Calculated properties

An O atom (neighbours Ga at 1.85 Å (which has 4 O), Ga at 1.90 Å (4 O), In at 2.16 Å (6 O)) in amorphous InGaZnO4 of low density (5.53 g/cm³) (defect-free, quenched sample 2) was studied in LAK ΔSCF on r2SCAN geometries (remark: not checked against measurements; a learned potential made the glass), where its O 1s XPS binding energy shift vs. the mean over O atoms in the defect-free film equals 0.47 eV.
An O atom (of a hydroxyl; neighbours Zn at 2.14 Å (which has 5 O), In at 2.18 Å (6 O), In at 2.37 Å (6 O); H at 0.967 Å; 0.97 Å from the defect) at interstitial H (charge +1; as a hydroxyl; nearest metals Zn at 2.5 Å, Zn at 2.6 Å, In at 2.7 Å, In at 2.8 Å and Ga at 2.9 Å) in amorphous In-Ga-Zn-O (In:Ga:Zn = 1:1:2) was studied in r2SCAN ΔSCF (remark: a learned potential made the glass; includes a lasting rearrangement of the glass; without the cell's charged background, about 0.2 eV higher per unit of positive charge), where its O 1s XPS binding energy shift vs. the mean over O atoms in the defect-free film equals 1.51 eV.
Within r2SCAN ΔSCF on r2SCAN+rVV10 geometries, an O atom (in C5H9O2; bonded to C, and to Si of the surface) of reacted tBuCOOH (split into C5H9O2 (on Si) and H (on O)) on dehydrated a-SiO2 surface carrying free OH groups (1.4 per nm²) alongside strained, exposed Si atoms (at a coverage of 0.69/nm²) (remark: not checked against measurements; one small patch, and a learned potential made the glass; the surface is metastable, as it has a lower form; other products may be lower) is found to have a core-level O 1s binding-energy shift (relative to O bonded to C in gaseous tBuCOOH) of 1.19 eV, an initial-state part of the O 1s shift (relative to O bonded to C in gaseous tBuCOOH) of 2.12 eV and a final-state (screening) part of the O 1s shift (relative to O bonded to C in gaseous tBuCOOH) of -0.93 eV.
Within HSE06 ΔSCF on r2SCAN geometries, gallium-site zinc (ZnGa) in beta-Ga2O3 (space group No. 12) (charge -1, on the Ga site with 6 O at 1.94 to 2.07 Å, atom: O with 2 Ga at 1.81 to 1.90 Å and 1 Zn at 2.03 Å, 2.0 Å from the defect) (remark: such values missed their lab check) is found to have a ΔE_B(O 1s) relative to the same site in the perfect lattice of -0.86 eV and an O 1s XPS chemical shift vs. the mean of all oxygen sites in the defect-free crystal of -1.09 eV.
Within LAK ΔSCF on r2SCAN geometries, an O atom (of a hydroxyl; neighbours In at 2.12 Å (which has 7 O), In at 2.18 Å (6 O); H at 0.992 Å; 0.99 Å from the defect) at interstitial H (charge +1; as a hydroxyl; nearest metals In at 2.4 Å, In at 2.8 Å, Zn at 2.8 Å, In at 2.8 Å and In at 2.9 Å) in amorphous In-Ga-Zn oxide (In:Ga:Zn = 3:1:1) (remark: a learned potential made the glass; without the cell's charged background, about 0.2 eV higher per unit of positive charge) is found to have an O 1s XPS binding energy shift vs. the mean over O atoms in the defect-free film of 1.11 eV.
Within HSE06 ΔSCF on r2SCAN geometries, an O atom (neighbours Ga at 1.82 Å (which has 4 O), Ga at 1.87 Å (4 O), Zn at 2.01 Å (4 O); 2.41 Å from the defect) at interstitial H (charge -1; as H on metal; nearest metals Ga at 1.7 Å, Zn at 1.8 Å, Ga at 2.2 Å, Ga at 2.6 Å and In at 3.5 Å) in amorphous In-Ga-Zn oxide (In:Ga:Zn = 1:3:6) (remark: not checked against measurements; a learned potential made the glass; usually not the lowest form at this charge; without the cell's charged background, about 0.2 eV higher per unit of positive charge) is found to have an O 1s XPS binding energy shift vs. the mean over O atoms in the defect-free film of 0.13 eV.
Within HSE06 ΔSCF, an O atom (bonded to 2 Si at 1.62 Å with an angle of 123°; 5.8 Å into the amorphous SiO2 from the interface) in a stack of a-SiO2 on a-InGaZnO4 (remark: atoms' shifts narrowly missed their lab check; one small model of the interface; includes this model's interface dipole) is found to have an O 1s core-level shift with respect to the mean binding energy in the a-InGaZnO4 interior of 1.53 eV.
An O atom (bonded to 2 Si at 1.64 to 1.65 Å with an angle of 152°; 1.6 Å from the defect's centre; 0.1 Å into the Si from the Si/SiO2 interface at the channel's lower face) at a Si dangling bond (backed by two Si and one O) (charge 0; spin moment 1 μB; 0.6 Å into the Si from the Si/SiO2 interface at the channel's lower face) in a stack of HfO2/SiO2 on Si(001) (model 2) was studied in HSE06 ΔSCF (remark: atoms' shifts narrowly missed their lab check; one small model of the interface; the mean of any spin-split line), where its O 1s chemical shift relative to the same atom in the absence of the defect equals -0.08 eV.
Within PBEsol ΔSCF on r2SCAN+rVV10 geometries, an O atom (in O2S; bonded to S, and to Si of the surface) of reacted SO2 (inserted into a surface Si-Si bond) on Si(100)-(2×1) with the dangling bond of every dimer atom saturated by one Cl (at a coverage of 0.85/nm²) (remark: not checked against measurements; other products may be lower) is found to have an O 1s binding energy minus that of O bonded to S in gaseous SO2 of -2.50 eV.
An O atom (bonded to 2 Hf at 2.18 to 2.22 Å and 2 Mo at 2.19 to 2.25 Å; 1.7 Å into the monoclinic HfO2(010) from the electrode's outer plane) in a stack of Mo(110)/m-HfO2(010)/Mo(110) stack with 5.6 extra O atoms per nm² was studied in PBEsol ΔSCF on r2SCAN geometries (remark: atoms' shifts narrowly missed their lab check; one small model of the interface; the shift's zero is unsure by a few tenths of an eV), where its ΔBE(O 1s) vs. the mean in monoclinic HfO2(010) at 3–5.5 Å from the metal equals -0.35 eV, its initial-state contribution to the O 1s core-level shift relative to the mean line position 3 to 5.5 Å from the metal in monoclinic HfO2(010) equals 0.36 eV and its O 1s final-state shift in BE vs. the average 3–5.5 Å from the metal in m-HfO2(010) equals -0.71 eV.
An O atom (bonded to 1 Si at 1.63 Å and 2 Hf at 2.02 to 2.35 Å; 3.3 Å from the defect's centre; at the interface) at an O vacancy (charge -1; spin moment 1 μB; 0.2 Å into the monoclinic HfO2 from the interface) in a stack of monoclinic HfO2(001) on amorphous SiO2 was studied in PBEsol ΔSCF on HSE06 geometries (remark: atoms' shifts narrowly missed their lab check; one small model of the interface; the mean of any spin-split line), where its O 1s chemical shift relative to the same atom in the absence of the defect equals -0.30 eV.
Within PBEsol ΔSCF on HSE06 geometries, an O atom (bonded to 2 Si at 1.67 to 1.68 Å with an angle of 142°; 2.9 Å from the defect's centre; 2.0 Å into the Si from the interface) at a regular Si-Si bond with added 2 H (charge 0; 1.3 Å into the Si from the interface) in a stack of Si(001)–SiO2 interface model 2 (remark: atoms' shifts narrowly missed their lab check; one small model of the interface; atoms move off their sites; the named bond stays whole, and another breaks) is found to have an O 1s chemical shift relative to the same atom in the absence of the defect of -0.02 eV, an initial-state term of ΔE_B(O 1s) relative to the same atom in the defect-free model of -0.11 eV and an O 1s chemical shift due to final-state effects, relative to the same atom in the defect-free system of 0.09 eV.
Within HSE06 ΔSCF on r2SCAN+rVV10 geometries, an O atom (in ClMoO2; bonded to Mo) of the adsorbed product of the step MoO2Cl2 → MoO2Cl* + Cl* on p(2×2) asymmetric-dimer reconstruction of clean Ge(100) (at a coverage of 0.78/nm²) (remark: not checked against measurements; the product may have lower forms; less sure, as electrons probably drifted into a level that the hole pulls down) is found to have an O 1s binding energy minus that of O bonded to Mo in gaseous MoO2Cl2 of -2.94 eV.
Within r2SCAN ΔSCF on HSE06 geometries, an O atom (bonded to 3 Al at 1.79 to 1.82 Å; 5.3 Å into the amorphous Al2O3 from the interface) in a stack of a-Al2O3 on a-In3GaZn2O8 (remark: atoms' shifts narrowly missed their lab check; one small model of the interface; includes this model's interface dipole) is found to have an O 1s core-level shift with respect to the mean binding energy in the a-In3GaZn2O8 interior of 1.02 eV.
An O atom (neighbours In at 2.03 Å (which has 4 O), In at 2.15 Å (5 O), In at 2.36 Å (6 O); 1.37 Å from the defect) at an O vacancy (charge +2; the missing O was bonded to 3 In; nearest metals In at 2.1 Å, In at 2.3 Å, In at 2.5 Å, In at 2.9 Å and In at 3.4 Å) in amorphous In-Ga-Zn-O (In:Ga:Zn = 10:1:1) was studied in LAK ΔSCF on r2SCAN geometries (remark: not checked against measurements; a learned potential made the glass; without the cell's charged background, about 0.2 eV higher per unit of positive charge), where its O 1s XPS binding energy shift vs. the mean over O atoms in the defect-free film equals 0.32 eV.
An O atom (bonded to 3 Hf at 2.04 to 2.19 Å and 1 Ti at 2.08 Å; 2.1 Å into the amorphous HfO2 from the electrode's outer plane) in a stack of amorphous HfO2 between Ti3AlC(001) electrodes was studied in PBEsol ΔSCF on r2SCAN geometries (remark: atoms' shifts narrowly missed their lab check; one small model of the interface; the stack's own moments are left out; the shift's zero is unsure by a few tenths of an eV), where its O 1s peak shift toward higher binding energy from the average position in a-HfO2 at 3 to 5.5 Å from the metal surface equals 0.18 eV, its initial-state contribution to the O 1s core-level shift relative to the mean line in the amorphous HfO2 at 3 to 5.5 Å from the metal equals 0.55 eV and its final-state part of the O 1s CLS (vs. a-HfO2 mean, 3–5.5 Å from the metal) equals -0.37 eV.
Within r2SCAN ΔSCF on r2SCAN+rVV10 geometries, a surface O atom (bonded to 6 La; 2.1 Å below the surface's top heavy atom; one of 9 alike) of adsorbate-free hexagonal La2O3(0001) (remark: its lab check passed, but had no case like this; the substrate's O line converged slowly; a little less sure, as it converged slowly) is found to have a XPS chemical shift of O 1s from the substrate component of -0.25 eV and a ΔBE_final(O 1s) vs. substrate peak of -0.17 eV.
Within HSE06 ΔSCF on r2SCAN geometries, an O atom (neighbours Ga at 1.84 Å (which has 4 O), Zn at 1.94 Å (4 O), Ga at 1.97 Å (5 O)) in amorphous In-Ga-Zn oxide (In:Ga:Zn = 2:2:1) (defect-free, quenched sample 2) (remark: not checked against measurements; a learned potential made the glass) is found to have an O 1s XPS binding energy shift vs. the mean over O atoms in the defect-free film of -0.18 eV.
Within LAK ΔSCF on r2SCAN geometries, an O atom (neighbours Ga at 1.89 Å (which has 4 O), In at 2.08 Å (4 O), In at 2.18 Å (5 O); 2.12 Å from the defect) at an O vacancy (charge +2; the missing O was bonded to 2 In and 1 Ga; nearest metals In at 2.2 Å, In at 2.4 Å, Ga at 2.8 Å, Ga at 3.1 Å and Ga at 3.4 Å) in amorphous In-Ga oxide (In:Ga = 1:1) (remark: not checked against measurements; a learned potential made the glass; includes a lasting rearrangement of the glass; without the cell's charged background, about 0.2 eV higher per unit of positive charge) is found to have an O 1s XPS binding energy shift vs. the mean over O atoms in the defect-free film of 0.52 eV.
An O atom (bonded to 3 Al at 1.75 to 1.96 Å; 2.3 Å from the defect's centre; 5.4 Å into the amorphous Al2O3 from the interface) at an O vacancy (charge +2; 5.2 Å into the amorphous Al2O3 from the interface) in a stack of a-Al2O3 on a-InGa3Zn2O8 was studied in HSE06 ΔSCF (remark: atoms' shifts narrowly missed their lab check; one small model of the interface; includes this model's interface dipole), where its ΔE_B(O 1s) referenced to the average line position inside the a-InGa3Zn2O8 layer without the defect equals 1.05 eV.
Within r2SCAN ΔSCF, an O atom (of a hydroxyl; neighbours In at 2.24 Å (which has 6 O), In at 2.31 Å (5 O), In at 2.33 Å (6 O); H at 0.982 Å; 0.98 Å from the defect) at interstitial H (charge -1; as a hydroxyl; nearest metals In at 2.4 Å, In at 2.6 Å, In at 2.6 Å, Ga at 2.7 Å and In at 3.0 Å) in amorphous In-Ga-Zn-O (In:Ga:Zn = 5:1:3) (remark: a learned potential made the glass; the structure isn't a minimum in HSE06; it may ionize in a larger cell; metals trap two of the electrons, and in HSE06 such forms are almost never as stable as charge +1; without the cell's charged background, about 0.2 eV higher per unit of positive charge) is found to have an O 1s XPS binding energy shift vs. the mean over O atoms in the defect-free film of 1.06 eV.
Within r2SCAN ΔSCF, an O atom (neighbours Ga at 1.80 Å (which has 4 O), In at 2.13 Å (6 O), In at 2.14 Å (6 O)) in amorphous In-Ga-Zn-O (In:Ga:Zn = 4:1:1) (non-defective cell, melt-quench realization 4) (remark: not checked against measurements; a learned potential made the glass) is found to have an O 1s XPS binding energy shift vs. the mean over O atoms in the defect-free film of 0.16 eV.
An O atom (neighbours Ga at 1.86 Å (which has 4 O), Zn at 1.86 Å (4 O), In at 2.18 Å (6 O)) in amorphous In-Ga-Zn-O (In:Ga:Zn = 3:1:2) (non-defective cell, melt-quench realization 6) was studied in LAK ΔSCF on r2SCAN geometries (remark: not checked against measurements; a learned potential made the glass), where its O 1s XPS binding energy shift vs. the mean over O atoms in the defect-free film equals 0.05 eV.
Hafnium-site beryllium (BeHf) in monoclinic HfO2 (space group No. 14) (charge -2, atom: O with 1 Be at 1.53 Å and 2 Hf at 2.05 to 2.11 Å, 1.5 Å from the defect) was studied in HSE06 ΔSCF on r2SCAN geometries (remark: such values missed their lab check), where its ΔE_B(O 1s) relative to the same site in the perfect lattice equals -0.27 eV and its O 1s XPS chemical shift vs. the mean of all oxygen sites in the defect-free crystal equals -0.53 eV.